orthorhombic SrB2Se6 (space group Cmce, No. 64) | r2SCAN+rVV10 (remark: has imaginary modes) | most imaginary phonon frequency -26 cm-1 | highest phonon frequency 687 cm-1